At the PET-OMAD-S (machine-learned potential) level, palladium monosilicide (space group #198) (remark: without LO-TO splitting) shows a highest zone-center phonon of 293 cm-1.